Simulation summary

## Sr2Ir (space group C2/m)
r2SCAN+D3(BJ)-ATM results
formation energy: -0.17 eV per atom

## GaBiO4 (space group Cmmm)
DFT (PBEsol) results
formation energy: -1.30 eV per atom

## tantalum trisulphide (TaS3) (space group Cmcm)
MACE-MPA-0 (machine-learned potential) results
remark: doubtful: it includes the strain energy of another functional's geometry
formation energy: -0.77 eV per atom

## Al3HfRh8 (space group P3m1)
DFT (PBEsol) results
formation energy: -0.31 eV per atom

## ordered Hf0.8Zr0.2S1.6Te0.4 (space group C2/m)
SCAN+rVV10 results
remark: doubtful: it includes the strain energy of another functional's geometry
formation energy: -1.62 eV per atom

## Ti3FePdNi3 (space group P4mm)
DFT (PBEsol) results
formation energy: -0.28 eV per atom

## IrCu6 (space group R-3m)
r2SCAN meta-GGA results
formation energy: 0.04 eV per atom

## Hf2W (space group C2/m)
PET-OMat-S (machine-learned potential) results
formation energy: 0.07 eV per atom

## Y3Sb2Te (space group P-3m1)
AM05 results
remark: doubtful: it includes the strain energy of another functional's geometry
formation energy: -1.27 eV per atom

## CoCuSn6 (space group R-3)
HSE06 hybrid DFT results
formation energy: 0.20 eV per atom

## LuAgMo2O8 (space group P-3m1)
r2SCAN meta-GGA results
formation energy: -2.27 eV per atom

## Zr2CuGa3 (space group R-3m)
r2SCAN meta-GGA results
formation energy: -0.55 eV per atom

## BaPbTi2O6 (space group Amm2)
MACE-MPA-0 (machine-learned potential) results
formation energy: -2.85 eV per atom

## ordered Hg0.25Cd0.75S0.875Se0.125 (space group P3m1)
DFT (PBEsol) results
formation energy: -0.50 eV per atom

## Hg3SeTe2 (space group Cm), Cm order
PET-MAD-S 1.6+D3(BJ) (machine-learned potential) results
formation energy: -0.20 eV per atom

## YPdAu4 (space group F-43m)
r2SCAN-L results
formation energy: -0.45 eV per atom